We ran r2SCAN+rVV10 on Fr2NaLuCl6 (Fm-3m) and found that its VB1–VB2 splitting is 0.00 eV.
We ran r2SCAN+rVV10 on C12H10B2N2O2 (P21/c) and found that its VB1–VB2 splitting is 0.00 eV.
When LuAl3C3 (P63/mmc) is calculated with r2SCAN, the VB1–VB2 splitting is 0.20 eV.
We ran r2SCAN+rVV10 on CH4MoN2O4 (P2/c) and found that its VB1–VB2 splitting is 0.00 eV.